When cubic calcium difluoride(311) (11.5 Å thick film) is calculated with PBEsol, the ionization energy is 7.31 eV. When CaF2 (Fm-3m) is measured, the ionisation energy is 11.96 eV (printed as work function, counted from valence band top).

When Fr2NaTlCl6 (Fm-3m) is calculated with r2SCAN+rVV10 (remark: doubtful: it includes the strain energy of another functional's geometry), the energy of formation is -1.79 eV/atom.

We ran PBEsol on Co5Pd (P4/mmm) and found that its bulk modulus is 229 GPa.

When TiGeO4 (P21/c) is calculated with AM05 (remark: doubtful: it includes the strain energy of another functional's geometry), the energy of formation is -2.30 eV/atom.